We ran one-shot HSE06 on r2SCAN+rVV10 orbitals and geometries on a freestanding ZrO2 thin film with (111) surfaces and 5 cation layers derived from the cubic P-43m structure (45 Å² surface cell, 2 × (one O swapped for 2 F) on each of the top and bottom faces) (remark: not checked against measurements) and found that its energy of the parent bulk crystal relative to the bulk monoclinic (P21/c) phase is 126.6 meV per cation.